O interstitial near the Si(111) interface with SiO<sub>2</sub>, 0.7 Å into the Si from interface 2, bonded to 2 Si at charge 0, bonded to 2 Si at charge -2 by DFT-HSE06 (remark: one site in one model; its rebonding leaves an atom further out short of a bond; its depth differs with its charge; this method missed its lab check) -> isotropic Si-29 hyperfine coupling of the atom with the most spin (charge state -1) -220.6 MHz
OH-terminated α-cristobalite SiO<sub>2</sub>(101) with 4.9 single Si-OH groups per nm², band of the bend of OH bonded to Si (the lower in wavenumber of 2 such; one mode per cell) at the reacting site after the step O-HfI3* + H2S → O-HfI2(SH)* + HI (earlier: HfI4 binds at O-H and loses I as HI), in-plane cell area of 1.6 nm² by r2SCAN+rVV10 (remark: the product may have lower forms) -> share of the named motion in the band 72 %
W(CH<sub>3</sub>)<sub>6</sub> + BH<sub>3</sub> → WH(CH<sub>3</sub>)<sub>5</sub> + BH<sub>2</sub>CH<sub>3</sub> (gas-phase ligand exchange) by ωB97X-D3(BJ) -> W-C distance (reacting bond in the first reactant) 2.13 Å, W-C Mayer bond order (reacting bond in the first reactant) 1.09, Hirshfeld charge on the W in the first reactant 0.64 e, B-H distance (reacting bond in the second reactant) 1.20 Å, B-H Mayer bond order (reacting bond in the second reactant) 0.98, Hirshfeld charge on the B in the second reactant 0.18 e
AlN, cobalt dopant on an aluminum site, charge -1, spin 3/2, about C3v symmetry, nucleus: Al with 4 N at 1.86 to 1.90 Å, 3.07 Å from the atom with the most spin, mean of 3 alike by PBEsol on HSE06 geometries (remark: the isotropic part lacks core polarization) -> isotropic ²⁷Al hyperfine coupling a 1.37 MHz, axial ²⁷Al hyperfine coupling b (A∥ = a + 2b) 0.62 MHz